binary-encounter-Bethe (BEB) theory on G0W0 levels//ωB97X-D3(BJ) predicts that gaseous PHF (name: fluorohydridophosphorus) (remark: this method missed its lab check) has a total electron ionization (EI) cross-section maximum of 4.85 Å².
binary-encounter-Bethe (BEB) theory on G0W0 levels//ωB97X-D3(BJ) predicts that gaseous MoCl5(SH) (name: pentachloro(sulfanyl)molybdenum) (remark: not checked against measurements) has a total electron ionization (EI) cross-section maximum of 26.7 Å² and an electron energy at the ionization cross section maximum of 67 eV.
binary-encounter-Bethe (BEB) theory on Hartree-Fock orbitals with an ωB97M-V threshold gives gaseous Si(OH)2 (name: dihydroxosilicon) (remark: this method missed its lab check) a total electron ionization (EI) cross-section maximum of 6.37 Å².
binary-encounter-Bethe (BEB) theory on G0W0 levels//ωB97X-D3(BJ) gives gaseous MoCl(OEt) (name: chloro(ethoxo)molybdenum) (remark: not checked against measurements) a total electron ionization (EI) cross-section maximum of 17.1 Å² and an electron energy at the ionization cross section maximum of 72 eV.
binary-encounter-Bethe (BEB) theory on G0W0 levels//ωB97X-D3(BJ) gives gaseous ScH(NMe2)2 (name: bis(dimethylamido)hydridoscandium) (remark: not checked against measurements) a total electron ionization (EI) cross-section maximum of 22.3 Å² and an electron energy at the ionization cross section maximum of 72 eV.
binary-encounter-Bethe (BEB) theory on G0W0 levels//ωB97X-D3(BJ) gives gaseous CaI (name: calcium monoiodide) (remark: this method missed its lab check) a total electron ionization (EI) cross-section maximum of 11.4 Å².
binary-encounter-Bethe (BEB) theory on G0W0 levels//ωB97X-D3(BJ) gives gaseous Nb(tBu)Cl4 (name: (tert-butyl)tetrachloroniobium) (remark: not checked against measurements) a total electron ionization (EI) cross-section maximum of 30.2 Å² and an electron energy at the ionization cross section maximum of 70 eV.
binary-encounter-Bethe (BEB) theory on Hartree-Fock orbitals with an ωB97M-V threshold predicts that gaseous AlMe2Cl (name: chlorodimethylaluminium (DMAC)) (remark: this method missed its lab check) has a total electron ionization (EI) cross-section maximum of 12.0 Å².